diamond-cubic Ge, C in an interstitial position (C<sub>i</sub>), at the measured lattice, charge +1, spin 1/2, about C2v symmetry, nucleus: Ge with 4 Ge at 2.39 to 2.45 Å, 3.53 Å from the atom with the most spin, mean of 2 alike by DD-PBE0 on HSE06 geometries (remark: the isotropic part lacks core polarization) => ⁷³Ge isotropic HF parameter a -13.2 MHz, anisotropic ⁷³Ge hyperfine coupling constant b (A∥ = a + 2b) -2.47 MHz
tetragonal GeO<sub>2</sub>, Tc atom occupying a Ge lattice site (Tc<sub>Ge</sub>), charge 0, spin 3/2, about D2h symmetry, nucleus: Ge with 6 O at 1.86 to 1.92 Å, 2.92 Å from the atom with the most spin, mean of 2 alike by DD-PBE0 on HSE06 geometries (remark: the isotropic part lacks core polarization) => ⁷³Ge isotropic HF parameter a -10.1 MHz, anisotropic ⁷³Ge hyperfine coupling constant b (A∥ = a + 2b) -0.26 MHz